Computed values

Al2CO [Pmc21]; r2SCAN meta-GGA; mass density: 3.07 g/cm³; decomposition energy ΔE<sub>d</sub> (compound minus competing phases): 74 meV/atom; cohesive energy (E<sub>coh</sub>): 5.84 eV/atom [experimental value: Al2CO (wurtzite, P63mc): density 3.09 g/cm³ (X-ray density)]
CaTeBrF [P2221]; r2SCAN+rVV10; mass density: 3.97 g/cm³; decomposition energy ΔE<sub>d</sub> (compound minus competing phases): 78 meV/atom; cohesive energy (E<sub>coh</sub>): 4.20 eV/atom
CsPt<sub>2</sub>Se<sub>3</sub> [R-3m], NM calculation; r2SCAN+rVV10; mass density: 7.54 g/cm³; cohesive energy (E<sub>coh</sub>): 4.28 eV/atom
ScZr<sub>5</sub>Sn<sub>2</sub> [I4/mmm]; r2SCAN meta-GGA; mass density: 6.89 g/cm³; decomposition energy ΔE<sub>d</sub> (compound minus competing phases): 45 meV/atom; cohesive energy (E<sub>coh</sub>): 5.28 eV/atom; DOS at E<sub>F</sub>: 0.83 per eV per atom